According to PET-OMat-S+D3(BJ) (machine-learned potential), a 2D form of In2Sb2S3Te3 (Cm, no. 8) (1 layer thick) has a ΔEf of -0.30 eV per atom.
According to PBEsol, Ca2TiMn2O8 (C2/m) has a ΔEf of -2.57 eV per atom.